Calculated properties

According to rev-vdW-DF2, a 2D form of FeCoSeTe (No. 25) (3-layer stack) (remark: doubtful) has an average nearest-neighbor distance of 2.334 Å, a z_max − z_min of the atomic positions of 14.31 Å and a mean interlayer distance of 5.674 Å. According to PBEsol, the (112̄0) surface of Cd₅S₂SeTe₂ (No. 160) (thickness t = 6.5 Å) has an average nearest-neighbor distance of 2.563 Å, a vertical distance between the film's topmost and bottommost nuclei of 5.079 Å and a minimum atomic pair distance r_min of 2.457 Å. According to PBE, a thin film exposing the (110) face of NiZn (thickness ≈ 8 Å, Pt substituted for the outermost Zn) has an average nearest-neighbor distance of 2.501 Å, a z_max − z_min of the atomic positions of 5.889 Å and a minimum distance d_min from a substitution site to any atom in the rest of the slab of 2.524 Å. At the PBE level, the (100) surface of hafnium oxide (No. 29) (thickness t = 5.3 Å) shows an average nearest-neighbor distance of 2.000 Å, a vertical distance between the film's topmost and bottommost nuclei of 4.547 Å and a minimum atomic pair distance r_min of 1.984 Å. At the PBEsol level, the (101̄1) surface of SrCd₂As₂ (No. 164) (thickness t = 3.4 Å) shows an average nearest-neighbor distance of 2.739 Å, a vertical distance between the film's topmost and bottommost nuclei of 1.395 Å and a minimum atomic pair distance r_min of 2.646 Å. At the PBEsol level, the (001) surface of orthorhombic perovskite lanthanum scandate (thickness t = 8.5 Å) shows an average nearest-neighbor distance of 2.107 Å, a vertical distance between the film's topmost and bottommost nuclei of 7.296 Å and a minimum atomic pair distance r_min of 1.974 Å. According to PBE, the (100) surface of TiAl3-type TaPd₃ (thickness t = 3.9 Å) has an average nearest-neighbor distance of 2.638 Å, a vertical distance between the film's topmost and bottommost nuclei of 2.642 Å and a minimum atomic pair distance r_min of 2.598 Å. At the rev-vdW-DF2 level, a 2D form of Ge₂Sb₄Se₃Te₅ (No. 8) (1-layer slab) shows an average nearest-neighbor distance of 2.867 Å, a z_max − z_min of the atomic positions of 11.11 Å, an a of 4.151 Å and a b lattice parameter of 7.155 Å. According to PBEsol, the (010) surface of ordered Co₂Si₀.₅Ge₀.₅ (No. 11) (thickness t = 3.7 Å) has an average nearest-neighbor distance of 2.375 Å, a vertical distance between the film's topmost and bottommost nuclei of 2.271 Å and a minimum atomic pair distance r_min of 2.304 Å. According to PBE, the (100) surface of molybdenum diphosphide (No. 12) (thickness t = 11.2 Å) has an average nearest-neighbor distance of 2.414 Å, a vertical distance between the film's topmost and bottommost nuclei of 9.382 Å and a minimum atomic pair distance r_min of 2.253 Å. At the PBEsol level, the (111) surface of IrSn₂ (No. 225) (thickness t = 3.7 Å) shows an average nearest-neighbor distance of 2.724 Å, a vertical distance between the film's topmost and bottommost nuclei of 1.681 Å and a minimum atomic pair distance r_min of 2.724 Å. At the PBEsol level, the (112̄0) surface of GaAl₂As₃ (No. 156) (thickness t = 6.0 Å) shows an average nearest-neighbor distance of 2.442 Å, a vertical distance between the film's topmost and bottommost nuclei of 4.483 Å and a minimum atomic pair distance r_min of 2.426 Å.